First-principles data

Task: estimate the r2SCAN meta-GGA result for MoNiO3 (R-3, rhombohedral) (ε_biax = +2% in the (0001) plane).
Answer: cell length a 4.962 angstrom, unit-cell edge length c 14.60 angstrom, ρ 6.486 g/cm^3, average nearest-neighbor distance ⟨dNN⟩ 1.974 angstrom, distance from nickel to the closest atom in its first coordination shell 1.968 angstrom and longest Ni–X distance (X = first-shell neighbor) 2.132 angstrom

Q: What does r2SCAN meta-GGA give for AuSbSn (F-43m, cubic)?
A: The ⟨vF⟩ is 6.580 10⁵ m/s.

Task: estimate the r2SCAN meta-GGA result for AlGaN2 (R3m, rhombohedral) (ε_biax = +2.4% in the (0001) plane).
Answer: calculated bandgap energy 2.85 eV

Q: What does r2SCAN meta-GGA give for Co2Zn2Ge (P-3m1) (remark: without LO-TO splitting)?
A: The maximum zone-center phonon frequency (no LO-TO splitting) is 292 cm-1.

Task: estimate the G0W0+BSE result for AlO4V (F-43m, cubic).
Answer: ground-state direct-exciton binding energy 2.853 eV, spectral position of the lowest-energy bright exciton 4.732 eV and RI at 589 nm (incl. excitons) 1.605

Q: What does HSE06 hybrid DFT give for Sm2Rh6BC (Fm-3m)?
A: The D(E) averaged from about 0.2 eV below to about 0.2 eV above EF is 1.348 states/eV per atom, the degree of spin polarisation around EF is 94.06 % and the maximum local spin moment is 5.256 μ_B.

Q: What does OFR2 give for Ga3NiRu2 (P4/mmm, tetragonal)?
A: The mean atomic volume is 12.9 Å^3/atom.

Q: What does r2SCAN meta-GGA give for Ag2AuIn (P4/mmm, tetragonal)?
A: The basal-plane ρλ is 8.774 10⁻¹⁶ Ω m² and the ρλ along the c-axis is 10.44 10⁻¹⁶ Ω m².

Q: What does GGA-PBEsol give for InN6ScY4 (Pm, monoclinic)?
A: The heat of formation is -1.51 eV atom⁻¹.

Q: What does HSE12 give for Ca2HSb (P4/nmm, tetragonal)?
A: The calculated lowest direct bandgap is 2.019 eV.

Task: estimate the revTPSS result for Al6Co4MoW (I4/mmm, tetragonal).
Answer: calculated bandgap energy 0.00 eV

Q: What does PET-OMat-S (machine-learned potential) give for CrN2 (P6_3/mmc, hexagonal)?
A: The heat of formation is -0.39 eV atom⁻¹.

Q: What does AM05 give for AgCdLaSb2 (P3m1, trigonal) (at 2 gigapascals)?
A: The calculated bandgap energy is 0.17 eV.

Task: estimate the mBJ result for OsRuFe2P8 (C2/m).
Answer: electron effective mass m* 1.20 m_e

Q: What does GGA-PBEsol give for GeMoSi3V (Cm, monoclinic) (ε_biax = +1.5% in the (100) plane)?
A: The calculated bandgap energy is 0.00 eV.

Q: What does DFT-LDA give for Cd4HgS4Se (R3m, rhombohedral)?
A: The mean atomic volume is 25.1 Å^3/atom.

Q: What does TM give for Fe2Si (P-3m1, trigonal)?
A: The total magnetic moment per atom is 0.67 μB/atom.

Task: estimate the MACE-MPA-0 (machine-learned potential) result for AuCa2Ga3 (Cm, monoclinic) (uniaxially strained by -0.8% along [001]) (remark: without LO-TO splitting).
Answer: maximum zone-center phonon frequency (no LO-TO splitting) 174 cm-1

Q: What does r2SCAN meta-GGA give for GeRb2Te4Zn (I-42m, tetragonal)?
A: The mean atomic volume is 34.7 Å^3/atom.

Task: estimate the r2SCAN meta-GGA result for Pb5SSe4 (R3m, rhombohedral).
Answer: heat of formation -0.49 eV atom⁻¹

Task: estimate the r²SCAN+D3(BJ) result for NbSn2PtSe8 (P2/m).
Answer: lowest zone-centre optic mode frequency (negative when imaginary) -62.30 cm-1

Task: estimate the PBEsol+U result for GeMn2S4 (I-42m, tetragonal) (constrained to the Mn2GeSe4 lattice).
Answer: calculated bandgap energy 1.88 eV

Q: What does HISS give for SrOBr (C2/m) (at 1.5 GPa)?
A: The calculated lowest direct bandgap is 5.629 eV.

Task: estimate the SCAN+rVV10 result for L12 NbRu3 (Pm-3m, cubic) (uniaxially strained by +1% along [001]).
Answer: mean atomic volume 14.4 Å^3/atom